{"compound": "Au4PtSc5", "space_group": "P4/mmm, #123", "method": "PET-OMat-S (machine-learned potential)", "ΔH_f [eV/atom]": -0.89}